the study of a defect in HSE06 (in r²SCAN+rVV10's lattice) run on In₂Se₂SrTe₂ (Cccm, no. 66), point defect Mn_In finished: acceptor transition level of the defect above the valence band maximum (HSE06) = 0.43 eV, HSE06 energy separation between the deepest defect level and the nearest band edge = 0.43 eV
a hydrogen-like model (on r²SCAN's band mass) run on AsCuSe (Pbcn, no. 60), point defect Cu_Se (remark: a hydrogen-like estimate) finished: acceptor transition level of the defect above the valence band maximum (HSE06) = 0.02 eV, HSE06 energy separation between the deepest defect level and the nearest band edge = 0.02 eV
the study of a defect in HSE06 (with r²SCAN's lattice and size correction) run on BeCdSe₂ (Pna2₁, no. 33), point defect Ga_Be finished: acceptor transition level of the defect above the valence band maximum (HSE06) = 2.66 eV, HSE06 energy separation between the deepest defect level and the nearest band edge = 0.15 eV, gallium donor binding energy below the conduction band edge with the HSE06 hybrid functional = 0.15 eV
a hydrogen-like model (on r²SCAN+rVV10's band mass) run on Ge₄SeTe₃ (R3m, no. 160), point defect Tl_Ge (remark: a hydrogen-like estimate) finished: acceptor transition level of the defect above the valence band maximum (HSE06) = 0.00 eV, HSE06 energy separation between the deepest defect level and the nearest band edge = 0.00 eV